Computed values

Calculations on TiPS₃ in R-3 (-1% biaxial strain in the (0001) plane) with PBE+D3(BJ) yield a cell volume per atom of 17.9 A^3/atom.